Computed values

Calculations on pyrochlore La₂Zr₂O₇(110) deposited on rhombohedral LaAlO₃(10-14) with r2SCAN+rVV10 with HSE06 band edges yield a valence offset (film less substrate) of 0.0844 eV and a conduction offset (film less substrate) of 0.388 eV.
Calculations on a SnS₂/GeBi₂Te₄ van der Waals heterostructure with HSE06 with r2SCAN's spin-orbit shift yield a computed upper sheet's gap of 2.46 eV.
With r2SCAN+rVV10, we obtain for a cubic BaNbO₃(100)/cubic InP(100) junction, coincidence cell 2 a shortest distance across of 2.27 Å and an interface dipole of -1.35 eV.
With r2SCAN+rVV10, we obtain for monolayer arsenene on W(110) (remark: the sheet didn't stay whole) a unrelaxed work of separation of 2.69 J/m², a spacing of 2.32 Å, a work function of the contact of 5.05 eV and a change of vacuum level on adding the sheet of -0.467 eV.
With r2SCAN+rVV10 with HSE06 band edges, we obtain for F-43m ZnS(110) on Fd-3m Si(110) a valence offset (film less substrate) of -1.61 eV and a conduction offset (film less substrate) of 0.676 eV. Experimentally, the interface of Si with ZnS has a valence band offset of 1.7 eV (in size, (001) face, Si(001) substrate).
Calculations on the anti-ThCr2Si2-type La₂BiO₂(101)/tetragonal AlInAs₂(100) [zincblende (110)] interface with r2SCAN+rVV10 with HSE06 band edges (remark: this method failed a lab check: a barrier's change between two metals on one substrate) yield an electron barrier of 0.257 eV and a hole barrier of 1.14 eV.
Calculations on the monoclinic CuAl(001)/InSe(0001) (P-6m2) interface with r2SCAN+rVV10 with HSE06 band edges (remark: this method failed a lab check: a barrier's change between two metals on one substrate) yield an electron barrier of -0.195 eV and a hole barrier of 1.30 eV.
Calculations on a trigonal CaMg₂N₂(0001)/hexagonal MoTe₂(0001) junction with r2SCAN+rVV10 yield a work of separation of 0.572 J/m², a shortest distance across of 3.04 Å and an interface dipole of -0.749 eV.
Calculations on an orthorhombic Zn₂SnO₄(101) [spinel (111)]/zircon-type TaBO₄(100) junction with r2SCAN+rVV10 yield a work of separation of 1.10 J/m², a shortest distance across of 1.92 Å and an interface dipole of -1.13 eV.
Calculations on orthorhombic AgCu₂PS₄(010) deposited on rhombohedral GeSb₂Te₄(0001) with r2SCAN+rVV10 with HSE06 band edges yield a valence offset (film less substrate) of -1.29 eV and a conduction offset (film less substrate) of 0.973 eV.
With r2SCAN+rVV10 with HSE06 band edges, we obtain for rock-salt TbN(100) deposited on tetragonal MnF₂(100) (remark: 4f levels left out) a valence offset (film less substrate) of 2.92 eV and a conduction offset (film less substrate) of -1.17 eV.
Calculations on hexagonal AlN(11-20) deposited on orthorhombic Si₂N₂O(110) with r2SCAN+rVV10 with HSE06 band edges yield a valence offset (film less substrate) of 0.710 eV and a conduction offset (film less substrate) of -0.296 eV.
With r2SCAN+rVV10, we obtain for Pnma ScAlO3(100) on P213 RuSi(100) a work of separation of 1.27 J/m², a shortest distance across of 1.75 Å and an interface dipole of -0.700 eV.
With r2SCAN+rVV10, we obtain for an AuCu3-type TmIn₃(100)/cubic GeTe(100) junction (remark: this method failed a lab check: work of separation) a work of separation of 1.21 J/m².
With r2SCAN+rVV10 with HSE06 band edges, we obtain for the fcc Pt(111)/trigonal AlPO₄(0001) interface, coincidence cell 3 (remark: this method failed a lab check: a barrier's change between two metals on one substrate) an electron barrier of 4.02 eV and a hole barrier of 3.82 eV.
With r2SCAN+rVV10, we obtain for a cubic Mg₂Sn(110)/fluorite CaF₂(110) junction a work of separation of 0.722 J/m², a shortest distance across of 2.01 Å and an interface dipole of 3.15 eV.
With r2SCAN, we obtain for a film of Hf₃Tl on ZrO₂ (remark: a learned potential made the glass) a work function of the parted electrode of 3.59 eV and a unrelaxed work of separation of 3.16 J/m².
Calculations on Ag(111) deposited on Y₂Si₂O₇(111) with r2SCAN+rVV10 with HSE06 band edges yield an electron barrier of 2.73 eV.
Calculations on a rhombohedral Al₂O₃(01-12)/cubic KCl(100) junction with r2SCAN+rVV10 yield a work of separation of 0.425 J/m², a shortest distance across of 2.46 Å and an interface dipole of 1.63 eV.
Calculations on rutile CoF₂(110) deposited on monoclinic TaON(11-1) with r2SCAN+rVV10 with HSE06 band edges yield a valence offset (film less substrate) of -0.0415 eV and a conduction offset (film less substrate) of 1.85 eV.
With r2SCAN+rVV10 with HSE06 band edges, we obtain for the β-W(111)/trigonal HfS₂(0001) interface (remark: this method failed a lab check: a barrier's change between two metals on one substrate) an electron barrier of 0.296 eV and a hole barrier of 1.55 eV.
With r2SCAN+rVV10 with HSE06 band edges, we obtain for hexagonal InGaO₃(0001) deposited on cubic Si(111) a valence offset (film less substrate) of -2.92 eV and a conduction offset (film less substrate) of -0.742 eV.
With r2SCAN+rVV10, we obtain for a rhombohedral RbLuO₂(10-14)/cubic BaZrO₃(110) junction a work of separation of 1.06 J/m², a shortest distance across of 2.03 Å and an interface dipole of -1.88 eV.
With r2SCAN+rVV10, we obtain for Cmc21 WP2(010) on Fd-3m ScNi2(100) a work of separation of 4.03 J/m², a shortest distance across of 2.06 Å and a contact potential of 1.20 eV.